First-principles data

crystal, space group, case, functional, lowest optical phonon at the zone centre (negative if imaginary) [cm⁻¹]
hcp Mg, -, -, PET-OMAD-S (machine-learned potential), 127.1
trigonal Al3PAsSb, "P3m1, No. 156", at 2 GPa, PBE, 52.60